Simulation summary

## Nb4TiCN4 (space group R3m), constrained to the Nb4CrCN4 lattice
optB86b-vdW results
density of states within about 0.2 eV of the Fermi energy: 0.470 states/eV per atom